According to r2SCAN+rVV10, isolated Au_ad on pseudomorphic Au_2ML/Ru(0001) (remark: not checked against measurements; the adatom is metastable, as it's lower once it enters or rearranges the surface; the added element's arrangement is assumed) has an E$_{d}$ (hopping, easiest direction) of 0.086 eV.